Na₂BeCl₄ (#62) by HSE06 hybrid DFT -> calculated bandgap 7.00 eV
Ni₂AuAl₃ (#123) by r2SCAN meta-GGA -> Im ε_inter at ħω = 0.5 eV 35, Im ε_inter at ħω = 0.75 eV 9.2, Im ε_inter at ħω = 1 eV 5.1, Im ε_inter at ħω = 1.25 eV 5.3, Im ε_inter at ħω = 1.5 eV 9.0, Im ε_inter at ħω = 2 eV 19